Computed values

LaIBr (P$\bar{6}$m2) by PBE+D3(BJ) -> atomic volume 35.9 Å³ per atom